Computed values

DD-PBE0 on HSE06 geometries run on m-HfO₂, F on the O site next to Sr on the Hf site (F_{O}–Sr_{Hf}), charge 0, spin 1/2, on the O site with 3 Hf at a mean 2.08 Å, about C1 symmetry, nucleus: Hf with 7 O at 2.03 to 2.27 Å, 3.91 Å from the atom with the most spin (remark: this charge is never the stable one; the isotropic part lacks core polarization) finished: isotropic hyperfine coupling constant of ¹⁷⁷Hf = 7.97 MHz, dipolar ¹⁷⁷Hf hyperfine coupling constant T (A∥ = a_iso + 2T) = 3.40 MHz